Computed values

When a surface Co atom (bonded to 9 Co, and to O of the adsorbate; 0.2 Å above the adsorbate-free surface's top heavy atom) beside intact adsorbed BuOH on Co(0001) (clean surface) (coverage 1.19 per nm²) is calculated with PBEsol ΔSCF on r²SCAN+rVV10 geometries (remark: its lab check passed, but had no case like this; its calibration, in a metal, may not carry over; about the mean of a spin-split line), the Co 2p3/2 binding energy (referenced to the Fermi level, calibrated to one measured line) is 778.21 eV.